Compound  Symmetry  Case  Functional  Remark  Result  observed
tetragonal Zn5S2Se2Te  I-4m2, no. 119  -  PBEsol0  -  computed Eg 2.75 eV  -
trigonal EuSnN2  P3m1, no. 156  biaxially strained by -0.8% in the (0001) plane  r2SCAN  doubtful: the average over energy may be far from the value at the Fermi level itself, and can even change the other way  N(E) within ~0.2 eV of EF 0.651 states/eV per atom  -
β-Cr2N  P-31m, no. 162  -  PBEsol  -  a 4.718 Å; unit-cell edge length c 4.360 Å; ρ 6.994 g/cm3; ⟨dNN⟩ 1.900 Å; shortest bond length from N to its first coordination sphere 1.894 Å; longest N bond length in the first coordination shell 1.919 Å  a = 4.8, c = 4.472 Å (N sites partially disordered), density 6.51 g/cm³ (hexagonal, theoretical density)
rhombohedral RhCo  R-3m, no. 166  -  WC  -  magnetization M 1.12 μ_B/atom  -
monoclinic SnSi3CGe3  Cm, no. 8  under biaxial strain of -2.25% in the (001) plane, other dimensions fixed  PBE  -  average in-plane normal stress (+ tensile, − compressive) -4.800 GPa  -
rhombohedral Sn2Ge3Se3Te2  R3m, no. 160  uniaxial strain ∥ [010]: +1.2%  PET-OMAD-S (machine-learned potential)  -  strain energy 0.481 meV/atom; stress along the uniaxial loading direction (positive for tension) 0.501 GPa  -
hexagonal ZrRuBi  P-62m, no. 189  -  PET-OMat-S (machine-learned potential)  -  volume 20.5 Å³ per atom  -
rhombohedral FeCo3S8  R-3, no. 148  biaxially strained by -2% in the (0001) plane  HSEsol  -  largest local spin magnetic moment μ_spin 1.015 μB  -